Compound  Case  Theory  Remark  Areal density of H2O [H2O per nm²]
Pbca HfO2 (011)  long lattice axis a, μ_H2O of -1.0 eV relative to the gas-phase molecule's energy at 0 K, lowest termination found  r2SCAN+rVV10  not checked against measurements  8.3